ωB97X-D3(BJ) run on gaseous SiCl3(OAc)⁻, doublet, anion of: (acetato)trichlorosilane finished: smallest ∠(Cl–Si–O) = 91 °, largest ∠Cl–Si–O = 167 °, O–Si–O angle = 76 °
ωB97X-D3(BJ) run on gaseous SiCl3(acac), name: (acetylacetonato)trichlorosilane finished: smallest ∠(Cl–Si–O) = 85 °, largest ∠Cl–Si–O = 178 °, O–Si–O angle = 88 °